Crystal; Symmetry; System; Theory; Result
Zr₃Ir₂NiZnAl₂; Cm; Ti atom occupying a Zr lattice site (Ti_{Zr}) (site 1 of 2), substituted fraction x = 1/9; LDA; DOS within ~0.4 eV of EF 0.585 states/eV per atom
Hf4Zr2TiN7; R3m; O substituting for N (site 4 of 7), 14.3% O; r²SCAN; DOS within ~0.4 eV of EF 0.339 states/eV per atom
ordered Ta₀.₅Nb₀.₅Sn₂; I4/mcm; -; r²SCAN-L; DOS within ~0.4 eV of EF 0.567 states/eV per atom
Pt₂CuZn; P4/mmm; Pd atom occupying a Cu lattice site (Pd_{Cu}), substituted fraction x = 1/8; HSE06; DOS within ~0.4 eV of EF 0.341 states/eV per atom
HfZrTaNbSn2; C2; -; r²SCAN; "DOS within ~0.4 eV of EF 0.516 states/eV per atom; Hill shear modulus 46.07 GPa; polycrystalline Young's modulus (Hill) 124.3 GPa; mixing energy relative to HfZrNb₂Sn₂ and HfZrTa₂Sn₂ in the I4mm structure 0.069 meV atom⁻¹; isotropic Poisson ratio (VRH) 0.348; longitudinal sound velocity vl (polycrystalline) 4.391 km/s"
HfZr₃TiN₅; I4mm; -; LDA; DOS within ~0.4 eV of EF 0.367 states/eV per atom
RuCuAl₃; I4mm; -; OFR2; DOS within ~0.4 eV of EF 0.306 states/eV per atom
Ge₃BiGaTe₆; Cm; neutral Te vacancy defect (Vac_{Te}) (site 5 of 6), 33 atoms/cell; rVV10; DOS within ~0.4 eV of EF 0.358 states/eV per atom
Hf₃Zr₃Co₄Si₆; Amm2; Ni atom occupying a Co lattice site (Ni_{Co}) (site 2 of 2), substituted fraction x = 1/12; r²SCAN-L; DOS within ~0.4 eV of EF 0.723 states/eV per atom
NbCoAs; Pnma; neutral Co-on-Nb antisite, 24-atom cell; r²SCAN; "DOS within ~0.4 eV of EF 0.522 states/eV per atom; spin polarisation of the electronic states near the Fermi level 0.87 %; total spin magnetic moment of the cell 7.444 Bohr magnetons; maximum local spin moment 1.727 Bohr magnetons"
Ti₈C₄O₃; C2/m; -; r²SCAN; DOS within ~0.4 eV of EF 0.410 states/eV per atom
Nb₂Pt₉Al; P4/mmm; -; TM; DOS within ~0.4 eV of EF 0.747 states/eV per atom
Pt₅Al; Cmmm; -; HISS; DOS within ~0.4 eV of EF 0.508 states/eV per atom
Ag₄Al₃; R3; neutral Ag antisite on the Al site (Ag_{Al}), 28 atoms/cell; HSE06; DOS within ~0.4 eV of EF 0.230 states/eV per atom
C15 ScIr₂; Fd3̄m; Mg atom occupying a Sc lattice site (Mg_{Sc}), substituted fraction x = 1/8; TPSS; DOS within ~0.4 eV of EF 0.783 states/eV per atom
CoNi₃Cu₄; P4mm; -; vdW-DF-cx; "DOS within ~0.4 eV of EF 0.900 states/eV per atom; spin polarisation of the electronic states near the Fermi level -54.90 %; maximum local spin moment 1.580 Bohr magnetons"
TiNbSi; P31m; Mo atom occupying a Ti lattice site (Mo_{Ti}), substituted fraction x = 1/9; vdW-DF3-opt1; DOS within ~0.4 eV of EF 0.787 states/eV per atom
PdNiGe; P4/nmm; -; r²SCAN; DOS within ~0.4 eV of EF 0.212 states/eV per atom
Cu₃AsS₄; P4̄3m; neutral Cl interstitial (Clᵢ), 32 atoms/cell; r²SCAN; DOS within ~0.4 eV of EF 0.310 states/eV per atom
phi-AgIn₂; I4/mcm; -; HSE06; DOS within ~0.4 eV of EF 0.342 states/eV per atom
Cu₂Te; C2/m; -; HSE06+D3(BJ); DOS within ~0.4 eV of EF 0.161 states/eV per atom
Sc₄SbTe₃; Cmmm; neutral Sc vacancy defect (Vac_{Sc}) (next to 1 Sb and 5 Te), 32 atoms/cell; PBEsol; DOS within ~0.4 eV of EF 0.574 states/eV per atom
Ta₂PtCoCu₂Al₂; P4̄m2; -; BLYP; DOS within ~0.4 eV of EF 0.374 states/eV per atom
Ir₂Zn₂Ga; P4/mbm; Al atom occupying a Zn lattice site (Al_{Zn}), substituted fraction x = 1/12; HSE06; DOS within ~0.4 eV of EF 0.214 states/eV per atom